Calculated properties

When orthorhombic Ta₆Te₃S (Amm2, No. 38) is calculated with HSE06+D3(BJ) (remark: doubtful), the N(E) within ~0.2 eV of EF is 0.496 states/eV per atom. When monoclinic Pt₂TaS₆ (C2/m, No. 12) is calculated with r²SCAN-L (remark: doubtful: it includes the strain energy of another functional's geometry), the formation enthalpy is -0.59 eV per atom. We ran GGA-PBEsol on monoclinic PtAg₂Sn₄ (C2/m, No. 12) (remark: without LO-TO splitting) and found that its highest optical phonon frequency at Γ is 179 cm⁻¹. We ran GGA-PBEsol on orthorhombic Na₂Se (Cmcm, No. 63) (constrained to the Ag₂Se lattice) and found that its mean NN distance is 2.787 Å and its average distance from the Na site to its first coordination shell is 2.984 Å.